Simulation summary

Within optB86b-vdW, a stack of α-In2Se3 (fourfold side down), α-In2Se3 (fourfold side down) and α-In2Se3 (fourfold side up) (bottom to top) in AbBcA CbBaC AcBbA stacking (stacking listed bottom to top, anions in uppercase) (remark: not checked against measurements; rough, as the gap is nearly or fully closed) is found to have a valence band maximum relative to the vacuum above of -5.177 eV and a conduction band minimum relative to the vacuum above of -5.233 eV.

a 5-layer stack of H-MoTe2 in AbA BcB AbA BcB AbA stacking (sites lettered from the bottom, anions in capitals) was studied in rev-vdW-DF2 (remark: not checked against measurements), where its valence band maximum relative to the vacuum above equals -4.961 eV and its conduction band minimum relative to the vacuum above equals -4.136 eV.

AbA/CaC/AbA/BcB-stacked 4-layer MoSe2 (stacking listed bottom to top, anions in uppercase) was studied in rev-vdW-DF2 with spin-orbit coupling (remark: not checked against measurements), where its valence band maximum relative to the vacuum above (at Γ) equals -5.285 eV, its share of the valence band maximum on layer 1 from the bottom equals 5 %, its share of the valence band maximum on layer 2 from the bottom equals 27 %, its share of the valence band maximum on layer 3 from the bottom equals 48 %, its share of the valence band maximum on layer 4 from the bottom equals 19 % and its conduction band minimum relative to the vacuum above (at 0.56 of the way from Γ to K) equals -4.369 eV.

Within optB86b-vdW, single-layer InSe stacked on polar single-layer Al2Te3 with the α-In2Se3 structure (InSe (1×1) on the four-coordinate face of the polar monolayer (1×1), the latter strained to match and polarized toward the interface) (remark: not checked against measurements; rough, as the gap is nearly or fully closed) is found to have a valence band maximum relative to the vacuum above of -4.518 eV and a conduction band minimum relative to the vacuum above of -4.510 eV.

Within rev-vdW-DF2 with spin-orbit coupling, a 4-layer WSe2 slab with the stacking sequence AbA BcB AbA BcB (stacking listed bottom to top, anions in uppercase) (remark: not checked against measurements) is found to have a valence band maximum relative to the vacuum above (at Γ) of -5.072 eV, a share of the valence band maximum on layer 1 from the bottom of 11 %, a share of the valence band maximum on layer 2 from the bottom of 44 %, a share of the valence band maximum on layer 3 from the bottom of 36 %, a share of the valence band maximum on layer 4 from the bottom of 9 % and a conduction band minimum relative to the vacuum above (at 0.56 of the way from Γ to K) of -4.127 eV.

the MoSSe/WSe2 bilayer (AbA BaB stacking, top layer ordered Se-Mo-S from the interface outward) (site letters run upward, cations lowercase and anions uppercase, layers constrained to equal in-plane lattice constants) was studied in optB86b-vdW (remark: not checked against measurements), where its valence band maximum relative to the vacuum above equals -5.991 eV and its conduction band minimum relative to the vacuum above equals -4.708 eV.

the SnSe2 (top)/ZrSe2 (bottom) bilayer with antiparallel alignment and AbC AcB stacking (site letters run upward, cations lowercase and anions uppercase, layers constrained to equal in-plane lattice constants) was studied in DFT (LDA) (remark: not checked against measurements), where its valence band maximum relative to the vacuum above equals -5.672 eV and its conduction band minimum relative to the vacuum above equals -5.390 eV.

Within rev-vdW-DF2, an antiparallel bilayer of GaS on H-MoTe2 in AbA CbbC stacking (site letters run upward, cations lowercase and anions uppercase, layers constrained to equal in-plane lattice constants) (remark: not checked against measurements) is found to have a valence band maximum relative to the vacuum above of -5.128 eV and a conduction band minimum relative to the vacuum above of -4.079 eV.

Within HSE06 on r2SCAN+rVV10 geometries, a 4-layer stack of GaS in AbbA BccB CaaC AbbA stacking (stacking listed bottom to top, anions in uppercase) (remark: not checked against measurements) is found to have a valence band maximum relative to the vacuum above (at Γ) of -6.277 eV, a share of the valence band maximum on layer 1 from the bottom of 13 %, a share of the valence band maximum on layer 2 from the bottom of 36 %, a share of the valence band maximum on layer 3 from the bottom of 38 %, a share of the valence band maximum on layer 4 from the bottom of 14 % and a conduction band minimum relative to the vacuum above (at M) of -3.728 eV.

Within HSE06 on r2SCAN+rVV10 geometries, an antiparallel bilayer of WS2 in AbA CbC stacking (sites lettered from the bottom, anions in capitals) (remark: not checked against measurements) is found to have a valence band maximum relative to the vacuum above (at Γ) of -5.775 eV, a share of the valence band maximum on layer 1 from the bottom of 50 %, a share of the valence band maximum on layer 2 from the bottom of 50 %, a conduction band minimum relative to the vacuum above (at K) of -3.807 eV, a share of the conduction band minimum on layer 1 from the bottom of 50 % and a share of the conduction band minimum on layer 2 from the bottom of 50 %.

a bilayer heterostructure of H-WSTe atop WSe2 (stacking sequence AbA BaB, S-W-Te with S at the interface) (site letters run upward, cations lowercase and anions uppercase, layers constrained to equal in-plane lattice constants) was studied in DFT (LDA) (remark: not checked against measurements), where its valence band maximum relative to the vacuum above equals -3.834 eV and its conduction band minimum relative to the vacuum above equals -3.306 eV.

Within HSE06 on r2SCAN+rVV10 geometries, parallel-stacked bilayer BN (Ab Bc registry) (stacking listed bottom to top, anions in uppercase) (remark: not checked against measurements) is found to have a valence band maximum relative to the vacuum above (at K) of -6.512 eV, a share of the valence band maximum on layer 1 from the bottom of 100 % and a share of the valence band maximum on layer 2 from the bottom of 0.00 %.